DFT results

2H-AlN, Ga–Zn defect pair (GaAl–ZnAl), charge +1, spin 1, about Cs symmetry, nucleus: Al with 4 N at 1.87 to 1.91 Å, 1.91 Å from the atom with the most spin by HSE06 hybrid DFT -> aluminum-27 nuclear quadrupole coupling eQV_zz/h 4.44 MHz, ηQ 0.44, net spin within the atom's Voronoi cell -0.002 electrons, s-orbital spin population in the atom's PAW sphere -0.003 electrons, p-orbital spin population in the atom's PAW sphere -0.003 electrons, d contribution to the site's PAW-sphere spin magnetisation 0.004 electrons
amorphous In-Ga oxide (In:Ga = 1:5), O atom (bonded to 3 Ga at 1.85 to 1.90 Å), defect-free, quenched sample 8 by r2SCAN with semicore states (remark: such values missed their lab check; a learned potential made the glass) -> ¹⁷O QCC (C_Q) 5.35 MHz
reaction Ni(iPr-amd)2* + H* → Ni(iPr-amd)* + HiPr-amd* on Ni/Si-terminated NiSi(010) (axes b < a < c), HiPr-amd: N,N'-diisopropylacetamidine, iPr-amd: N,N'-diisopropylacetamidinate by harmonic transition-state theory on r2SCAN+rVV10//rev-vdW-DF2 (remark: the same calculation in rev-vdW-DF2 missed its lab check on barriers; the surface itself rearranges; the barrier may be far too high, as the path may not begin at the reactant's lowest pose; only an estimate, as no saddle converged) -> common logarithm of the rate constant of the forward reaction in s⁻¹ per site, at 200 °C and unit coverages -1.2, common logarithm of the rate constant of the forward reaction in s⁻¹ per site, at 300 °C and unit coverages 1.3, common logarithm of the rate constant of the forward reaction in s⁻¹ per site, at 400 °C and unit coverages 3.0
homogeneous gas-phase protolytic reaction between GeCl4 and CH3CH(CH3)OH producing GeCl3OCH(CH3)2 and HCl by transition-state theory with Eckart tunneling on PW6B95-D3(BJ)//ωB97X-D3(BJ) (remark: the same calculation in ωB97M-V missed its lab check on rates) -> log10(k∞/cm³ molecule⁻¹ s⁻¹) at 100 °C -24.0, log10(k∞/cm³ molecule⁻¹ s⁻¹) at 200 °C -22.1, log10(k∞/cm³ molecule⁻¹ s⁻¹) at 300 °C -20.9, log10(k∞/cm³ molecule⁻¹ s⁻¹) at 400 °C -20.0
bare Rh(111), band of the antisymmetric deformation of CH3 bonded to O (2 modes per cell) at the reacting site before the step OMe* → O* + CH3* (earlier: OMe is adsorbed alone), 1.0 nm² cell by r2SCAN+rVV10 (remark: such values missed their lab check in r2SCAN+rVV10) -> harmonic vibrational frequency (intensity-weighted average) 1463 cm⁻¹, harmonic wavenumber with deuterium substituted for hydrogen 1057 cm⁻¹
wurtzite BeO in #186, Be-vacancy-assisted migration of Be-site Cd, path: the lowest for long-range travel within one plane, charge -2 by DFT (PBEsol) (remark: a rival form or path lies close; not checked against measurements) -> activation volume for migration (positive when the barrier increases with pressure) 0.3 Å^3, ∂Em/∂ε_biax in the (001) plane, tensile strain positive 44 meV/%, lower limit over orientations of the slope of hopping barrier versus tensile strain, uniaxial loading along [100] -17 meV/%, largest (most positive) strain coefficient of the migration energy among orientations, under uniaxial tension along [100] 82 meV/%
selenium-doped 4H-SiC (P6_3mc) containing 3.0×10²¹ cm⁻³ of substitutional Se_Si (6.25% of that sublattice), periodic neutral impurity centers of C1h symmetry, pseudo-cubic site with a first shell of 4 C, pristine r2SCAN lattice vectors, non-SOC calculation by TASK on r2SCAN geometries (remark: not checked against measurements; another form is close in energy, and other methods may prefer it) -> calculated average energy of the dopant-induced band in the gap above Ev 1.71 eV, calculated bottom of the impurity band in the band gap, measured from the valence band maximum 0.46 eV, calculated upper limit of the impurity-induced band of gap states above the valence band maximum (VBM) 2.36 eV, filling fraction of the dopant-induced band in the gap 100 %, Se character of the in-gap impurity band 29 %, in-gap IB weight on the NN atoms of Se 44 %
Ru(0001), with a quarter layer of O in hcp hollows (2×2), C atom (in C6H18N3Ti; bonded to 3 H and N; one of 6 alike) of the adsorbed product of the step Ti(NMe2)4 → Ti(NMe2)3* + NMe2*, coverage 0.99 per nm² by RPBE ΔSCF on r2SCAN+rVV10 geometries (remark: not checked against measurements; the product may have lower forms; the hole is probably overscreened in this small cell; a charge-transfer final state, so the main line may lie higher) -> core-level C 1s binding-energy shift (relative to C bonded to 3 H and N in gaseous Ti(NMe2)4, a mean over 8 such atoms, after adding the adsorbate-free surface's work function) 0.28 eV